* Al2TeSe (R3m), 2D sheet, 2 layers: PBE+D3(BJ) (remark: doubtful) IP 5.1 eV
* antifluorite Rb2S (Fm-3m), (111) surface, 18.1 Å film: r²SCAN IP 3.0 eV
* MgCdTe2 (11-20) (R3m), 4.6 Å film: GGA-PBE IP 5.7 eV
* Al2CS (11-20) (R3m), 10.4 Å film: r²SCAN+D3(BJ) IP 4.9 eV
* Ga2SeS (R3m), 2D sheet, 1 layer: revPBE+D3(BJ)+SOC (remark: doubtful) IP 5.8 eV
* cubic AlAs (110), 16.1 Å film: HSE IP 5.8 eV [expt.: AlAs (F-43m): ionisation energy = 6 eV]
* HfTiO4 (010) (P21/m), 3.8 Å film: optB88-vdW IP 7.9 eV
* ZrAsBr (P3m1), 2D sheet, 1 layer: HSEsol (remark: doubtful) IP 5.7 eV